| Compound | Symmetry | System | Functional | Result | lab value |
|---|---|---|---|---|---|
| Be3MgSe4 | P-43m, cubic | - | evGW0@PBEsol | computed bandgap 3.9 eV | - |
| KNaZn2As2 | P-3m1 | on the lattice of KNaZn2P2 | BLYP | computed bandgap 0.7 eV | - |
| ordered Cd0.75Hg0.25Te | Pm, monoclinic | - | GW (G0W0 from PBEsol) | computed bandgap 0.7 eV | Cd0.75Hg0.25Te (alloy, F-43m): optical gap 1.03 eV (film, electrodeposited, annealed at 300 C, optical absorption) |
| Ga3LaMg4 | P4/mmm, tetragonal | - | HISS | cell volume per atom 23 Å3/atom | - |